Computed values

With r2SCAN meta-GGA, we obtain for AlIn2N4Y (space group Cmmm) a lowest optical phonon at the zone centre (negative if imaginary) of 66.83 cm⁻¹.
With MACE-MPA-0 (machine-learned potential), we obtain for Zn3IrSn8 (space group Pm-3m) a shear modulus (Hill average) of 10.88 GPa, a Young's modulus (Hill average) of 30.59 GPa, an elastic constant C11 of 76.70 GPa, an elastic constant C12 of 42.39 GPa, an elastic constant C44 of 7.96 GPa and a Poisson's ratio (Hill average) of 0.405.
Calculations on chalcopyrite ZnSiAs2 (space group I-42d) (at 0.5 GPa) with DFT (PBEsol) (remark: doubtful) yield a static dielectric constant of 14.4.
Calculations on CdSc4Sn4Zn3 (space group Imm2) with HSE06 hybrid DFT yield a volume of 20.7 Å³ per atom.
Calculations on Ga4InP2Sb3 (space group R3m) (P = 4 GPa) with DFT (PBEsol) yield a lowest optical phonon at the zone centre (negative if imaginary) of 30.31 cm⁻¹.
With EV93, we obtain for Cd2ClI2MgSb (space group Pm) (remark: doubtful) a mean electronic relative permittivity of 4.827 and a long-wavelength refractive index (mean over directions) of 2.197.
Calculations on AgCu2Ni (space group Pmm2) with DFT-LDA yield a volume of 12.0 Å³ per atom.
Calculations on In5N3P2 (space group R-3m) with DFT (PBEsol) yield a formation energy of 0.23 eV per atom.
With PBEsol+DMFT, we obtain for Ba2MnO6Te (space group Fm-3m) (ε_biax = +1.5% in the (001) plane, all other strains zero) (remark: not the ground state) a largest lasting moment of a d shell in the paramagnet of 4.820 μB and a largest instantaneous moment of a d shell of 4.838 μB.
With PET-MAD-S 1.6 (machine-learned potential), we obtain for In4GeBi2S (space group I-42m) (on the lattice of In4GeSb2S) (remark: without LO-TO splitting) a highest zone-center phonon frequency of 229 cm⁻¹.
Calculations on YSc2Al2N5 (space group I4/mmm) with DFT (PBEsol) yield a volume of 11.0 Å³ per atom.
Calculations on Pb5SSe4 (space group I4/mmm) with MACE-MPA-0 (machine-learned potential) yield a volume of 29.7 Å³ per atom.